| crystal | space group | system | theory | remark | result |
|---|---|---|---|---|---|
| TiMn2Ga3 | Cmmm | - | MACE-MPA-0 (machine-learned potential) | - | minimum optical phonon frequency ω_min at the Γ point (imaginary modes negative) 131.1 cm^-1 |
| Si2GeN4 | P21/m | neutral vacant nitrogen site (VN) (site 2 of 4), 28-atom cell | DFT (PBEsol) | doubtful | net spin magnetisation per cell 0.333 μ_B; largest atomic spin magnetic moment 0.071 μ_B |
| Hf3C2Sb | P63/mmc | neutral hafnium interstitial (Hf_i), 36-atom cell, from the pure elements | hybrid DFT (HSE06) | doubtful: it includes the strain energy of another functional's geometry | E_form 4.81 eV |
| chalcopyrite-type CuPN2 | - | iron-on-copper substitution (FeCu), 1 in 8 | DFT (r2SCAN) | - | ΔE_sub 0.81 eV |